| Compound | Case | Functional | Remark | ETS(covered) − ETS(clean), both relative to the gas phase [eV] |
|---|---|---|---|---|
| reaction IrCl(CO)3* → Ir(CO)3* + Cl* on Si-terminated IrSi(011) (axes b < a < c) precovered with 3.8 N(CH3)2 per nm² | 1.57 nm² of surface per periodic cell | r2SCAN+rVV10//rev-vdW-DF2 | the same calculation in rev-vdW-DF2 missed its lab check on clean surfaces' barriers; it binds differently on the clean surface | 0.33 |
| the reaction CoCp(CO)2* → Co(CO)2* + (Cp)* on Si-terminated CoSi2(111) precovered with 2.0 (Cp) per nm² | 1.49 nm² cell | optB88-vdW//rev-vdW-DF2 | the same calculation in rev-vdW-DF2 missed its lab check on clean surfaces' barriers; the layer rearranges into a higher form than its reference, and a lower one may exist; the search may have missed a lower arrangement of the layer; DFT didn't follow the whole path; the clean surface's value is doubtful | 0.30 |
| reaction NiCp2* → Ni(Cp)* + (Cp)* on Ni/Si-terminated NiSi(111) precovered with 1.3 (Cp) per nm² | 1.54 nm² of surface per periodic cell | rev-vdW-DF2 | this method missed its lab check on clean surfaces' barriers; the saddle is mainly another motion than the bond's breaking; the clean surface's value is doubtful | 0.14 |
| reaction Ir(C2H4)2(acac)* → Ir(C2H4)2* + acac* on Ir(111) precovered with 15.5 Zn per nm² | 1.61 nm² cell, acac: acetylacetonate | r2SCAN+rVV10//rev-vdW-DF2 | the same calculation in rev-vdW-DF2 missed its lab check on clean surfaces' barriers; the barrier may be far too high, as the path may not begin at the reactant's lowest pose; the saddle is mainly another motion than the bond's breaking; it binds differently on the clean surface | 1.92 |
| the reaction AlH3(N(CH3)3)* → AlH2(N(CH3)3)* + H* on Al/Rh-terminated RhAl(110) precovered with 15.8 Rh per nm² | 1.01 nm² cell | RPBE//rev-vdW-DF2 | the clean surface's value is doubtful | -0.35 |
| NbBr₅* + H* → NbBr₄* + HBr* step on Si-terminated NbSi₂(10-12) bearing a H precoverage of 9.8 atoms per nm² | 1.53 nm² of surface per periodic cell | r2SCAN+rVV10//rev-vdW-DF2 | the same calculation in rev-vdW-DF2 missed its lab check on clean surfaces' barriers; the barrier may be too high, as the path starts above the reactants' lowest state; the saddle has no imaginary mode on a rigid slab; the layer rearranges into a higher form than its reference, and a lower one may exist; the clean surface's value is doubtful | 1.89 |
| the reaction Co(tmeda)Cl2* → Co(CH3N(CH2)CH2CH2N(CH3)CH3)Cl2* + H* on Co/Si-terminated CoSi(100) precovered with 3.8 I per nm² | 1.56 nm² cell, tmeda: tetramethylethylenediamine | RPBE//rev-vdW-DF2 | the search may have missed a lower arrangement of the layer; the clean surface was searched harder than the layer; it binds differently on the clean surface | 2.21 |
| splitting of adsorbed H₂ into 2 hydrogen adatoms on the (110) surface of molybdenum precovered with 2.3 ethylcyclopentadienyl ligands per square nanometer | 1.75 nm² of surface per periodic cell | r2SCAN+rVV10//rev-vdW-DF2 | the same calculation in rev-vdW-DF2 missed its lab check on clean surfaces' barriers; the saddle has no imaginary mode on a rigid slab; the saddle is mainly another motion than the bond's breaking; the clean surface's cell may differ in width | 0.16 |